DFT results

compound, space group, system, theory, remark, result
amorphous InGaZnO4, -, "Ga atom (bonded to 6 O; 3.90 Å from the defect) at an O vacancy with one H 2.6 Å away (charge -1; as H on metal; the missing O was bonded to 1 In, 1 Ga and 1 Zn; the metals nearest to the vacant site are In at 1.5 Å, Ga at 1.6 Å, Ga at 2.6 Å, Ga at 3.5 Å and Ga at 3.6 Å)", r2SCAN, "not checked against measurements; a learned potential made the glass; the structure isn't a minimum in HSE06; metals trap two of the electrons, and in HSE06 such forms are almost never as stable as charge +1; without the cell's charged background, about 0.2 eV higher per unit of positive charge; with the core hole its sign may differ", initial-state Ga 1s binding-energy shift (relative to its element's mean in the defect-free film) -0.28 eV; initial-state Ga 1s binding-energy shift (relative to the same atom without the defect) -0.01 eV
amorphous SiO2 with 4.1 OH/nm², -, "band of the O-H stretch of hydrogen-bonded OH bonded to Si (the 3rd highest in wavenumber of 3 such; one mode per cell) at the reacting site after the step O-H* + SiMe3(OMe) → O-SiMe2(OMe)* + CH4, 1.5 nm² cell", rev-vdW-DF2, "such values missed their lab check in r2SCAN+rVV10; one small patch, and a learned potential made the glass; the product may have lower forms", harmonic wavenumber 3038 cm-1
W, Pm-3n, "chromium diffusion by exchange with a vacancy, on W's site, paired with a vacancy of W", PBEsol on r2SCAN geometries, the same calculation in r2SCAN missed its lab check on differences between solutes, activation energy of diffusion with equilibrium vacancies 6.47 eV; activation energy of diffusion at a fixed vacancy concentration 2.72 eV
O-covered Pd(111) surface, -, 10.1 O atoms/nm², r2SCAN+rVV10 on rescaled rev-vdW-DF2 geometries, the same calculation in rev-vdW-DF2 missed its lab check on pure metals, "mean adsorption energy per O atom (O taken from gaseous H2O minus H2, negative if exothermic) 1.51 eV"
a-InGaZnO (In:Ga:Zn = 1:1:2), -, "Ga atom (bonded to 4 O; 2.54 Å from the defect) at interstitial H (charge -1; as H on metal; nearest metals Zn at 1.6 Å, Zn at 1.9 Å, Ga at 2.5 Å, Zn at 2.6 Å and Ga at 3.0 Å)", LAK on r2SCAN geometries, such values missed their lab check; a learned potential made the glass; usually not the lowest form at this charge, quadrupole coupling C_Q of ⁷¹Ga -22.4 MHz
"surface step Al(acac)Cl2* → AlCl2* + acac* on NiAl(100), Al-terminated slab", -, acac: acetylacetonate, optB88-vdW//rev-vdW-DF2, the same calculation in rev-vdW-DF2 missed its lab check; an adsorbate has partly split; DFT didn't follow the whole path, activation barrier from the adsorbed reactant 0.90 eV
monoclinic (P21/c) HfO2 with Mg on 6.25% of the cation sites and compensating vacancies on 3.12% of the O sites, -, "clamped to the polar phase's (111) plane at -2% biaxial strain, in its own lowest orientation, one quasi-random Hf30Mg2O62 cell", LDA, not checked against measurements; the monoclinic phase is strongly distorted, energy relative to the polar Pca21 film -0.2 meV per formula unit
the reaction AlH2(CH3O)* → AlH(CH3O)* + H* on Al-terminated D023-ZrAl3(110), -, -, harmonic transition-state theory on optB88-vdW//rev-vdW-DF2, the same calculation in rev-vdW-DF2 missed its lab check on barriers, "log10 of the forward rate constant in s⁻¹ (200 °C) 10.9; log10 of the forward rate constant in s⁻¹ (300 °C) 11.4; log10 of the forward rate constant in s⁻¹ (400 °C) 11.7; log10 of the backward rate constant in s⁻¹ (300 °C, per site at unit coverages) 12.1; log10 of the reaction probability per collision from the gas (300 °C) 0.0"
[V(NO3)(H2O)5]²⁺ in aqueous solution, -, "capped trigonal prismatic, triplet, ligand bound by 2 O; ligand, in any protonation state: nitrate", ωB97M-V/SMD//B3LYP-D4 with no outer waters, -, lowest Wiberg bond order from V to the ligand's O 0.35; highest Wiberg bond order from V to the ligand's O 0.36; lowest Wiberg bond order from V to water 0.33; highest Wiberg bond order from V to water 0.36
"monoclinic HfO2, space group P21/c, doped with neodymium (6.25% of cation sites) and containing 1.56% compensating oxygen vacancies", -, "clamped to the polar phase's (001) plane at -2% biaxial strain, in its own lowest orientation, one quasi-random Hf30Nd2O63 cell", HSE06 on r2SCAN+rVV10 geometries, not checked against measurements; 4f levels left out, highest filled level relative to the polar Pca21 film's (aligned at the anions) -0.10 eV; lowest empty level relative to the polar Pca21 film's (aligned at the anions) 0.05 eV
amorphous Al2O3 on amorphous InGaZn4O7, -, "added N atom (bonded to 1 Ga at 1.94 Å, 2 Zn at 2.04 to 2.08 Å and 2 In at 2.13 to 2.42 Å; 6.3 Å into the amorphous InGaZn4O7 from the interface) at N on O's site with added H (charge 0; 6.8 Å into the amorphous InGaZn4O7 from the interface) in a stack", r2SCAN ΔSCF on HSE06 geometries, atoms' shifts narrowly missed their lab check; one small model of the interface; includes a wider rearrangement of the stack, "core-level N 1s binding energy (from the valence band maximum of amorphous InGaZn4O7, calibrated to one measured line) 395.26 eV"
the reaction MoO(OH)Cl2* + H* → MoOCl2* + H2O* on Si-terminated Mo5Si3(110), -, -, r2SCAN+rVV10//rev-vdW-DF2, this method puts whole depositions too far uphill; a bond is so stretched that an adsorbate may be little more than its pieces, reaction energy (each species adsorbed separately) 1.00 eV
I/InP(110) with 12.2 I atoms nm⁻² adsorbed on the originally clean surface, -, "reaction 1/2 I2(g) → I(surface), 1.47 nm² cell", r2SCAN+rVV10, "this method missed its lab check on metals; a lower structure may exist; a rebuilt layer, which a real surface needn't reach", mean reaction energy (from zero up to this coverage) -0.99 eV; mean reaction energy (from 10.9 per nm² up to this coverage) -0.49 eV
SiC, F-43m, "interstitial copper at an intrinsic stacking fault on the (111) plane, charge +1", PBEsol on rescaled r2SCAN geometries (VASP), not checked against measurements; uncertain by about 0.01 eV from the potential step across the fault, "segregation energy (on the lowest site in the fault, negative if bound, from the side of the polar fault on which the guest's energy is lower) 0.366 eV; segregation energy (on the lowest site near the fault, negative if bound, from the side of the polar fault on which the guest's energy is lower) 0.021 eV"
Mo at the Σ9 (221)[1-10] symmetric tilt boundary in face-centred cubic Ir, -, "substituting for Ir, 4.51 solute atoms per nm²", r2SCAN, -, "shortest Mo-Ir distance 2.65 Å; shortest Mo-Mo distance 2.72 Å; Bader charge of the Mo solute 1.10 e; expansion normal to the boundary, relative to the clean one 0.01 Å"
"GaN(0001) with three NH2 and one NH3 per four outermost Ga atoms, one on each", -, "C atom (in C5HF6O2, which has no bond to the surface; bonded to H and 2 C) of reacted hexafluoroacetylacetone (enol) (split into C5HF6O2 (with no bond to the surface) and H (on N)), coverage 0.95 per nm²", HSE06 ΔSCF on r2SCAN+rVV10 geometries, not checked against measurements; the slab has an unscreened polarization field; other products may be lower, core-level C 1s binding-energy shift (relative to C bonded to H and 2 C in gaseous Hhfac) -3.48 eV
LiNbO3-type LiTaO3, -, iron dopant on a tantalum site, DD-RSH-CAM, less sure for a partly filled d or f shell; the carriers may be the host's own; a charge may not be stable; this method missed its lab check, transition level above valence band (+3/+1) 1.91 eV; transition level below conduction band (+3/+1) 4.63 eV
reaction Ti(CH3)2Cp2* → Ti(CH2)(CH3)Cp2* + H* on Si-terminated C54-TiSi2(111) precovered with 8.8 Cl per nm², -, 1.82 nm² cell, optB88-vdW//rev-vdW-DF2, "the same calculation in rev-vdW-DF2 missed its lab check on clean surfaces' barriers; the barrier may be far too high, as the path may not begin at the reactant's lowest pose; the surface itself rearranges; counts from the reactant's rearranged layer; the top may be too high, as its layer is in a higher form than the reactant's; may include a further rebuilding of the surface; only an estimate, as no saddle converged; it binds differently on the clean surface", "energy of the transition state less that on the clean surface, both relative to the gas 2.26 eV"
CuAl2, I4/mcm, "platinum diffusion by exchange with a vacancy, starting from Pt on Al's site and a vacancy of Al, whose lowest pair has Pt moved to Cu's site", r2SCAN, not checked against measurements; activation energies built on it missed their lab check, migration barrier (along [001]) 0.97 eV; upper bound on the migration barrier (in all three dimensions) 1.01 eV; top of the highest hop in which the guest moves (above the lowest guest-vacancy pair) 0.97 eV
protolytic ligand substitution of Co(CH2CHCH2)(CO)3(g) with (CH3)2NNH2(g) that produces Co(CH3N(CH3)NH)(CO)3(g) and releases CH3CHCH2(g), -, -, ωB97X-D3(BJ), -, reaction entropy at 298 K and 1 bar 7.9 J/(mol K); zero-point contribution to the reaction enthalpy -3.4 kJ/mol
"Ga2O3 (monolayer, structure type α-In2Se3)", -, uniform polarization reversal at fixed lattice, r2SCAN, not checked against measurements, switching barrier 111.68 meV per 5-atom cell
wurtzite GaN doped with 16.7% In on the cation sites, -, "(0001) film at +1% biaxial strain, one quasi-random Ga40In8N48 cell, lowest unconstrained path found for polarization reversal in 48 formula units", HSE06 on r2SCAN+rVV10 geometries, -, theoretical band gap (at the transition state) 2.49 eV
tetragonal perovskite BaTiO3, -, platinum dopant on a titanium site, DD-RSH-CAM, the perfect host is probably unstable at 0 K; this charge state isn't settled, "distance from the Pt atom to its nearest neighbour, O (charge +4) 1.87 Å; displacement of the Pt atom from the lattice site (charge +4) 0.19 Å; distance from the Pt atom to its nearest neighbour, O (charge +1) 1.91 Å; displacement of the Pt atom from the lattice site (charge +1) 0.19 Å; distance from the Pt atom to its nearest neighbour, O (charge 0) 1.98 Å; displacement of the Pt atom from the lattice site (charge 0) 0.17 Å"
perovskite PbTiO3, -, "(111) film at -2% biaxial strain, space group P1", r2SCAN+rVV10, not checked against measurements; functionals give different space groups; one mode may be slightly unstable, mean bond length of Pb 2.685 Å; shortest bond of Pb 2.491 Å; effective coordination number of Pb 9.6; largest displacement of Pb from its ideal site 0.36 Å; mean bond length of Ti 1.931 Å; shortest bond of Ti 1.812 Å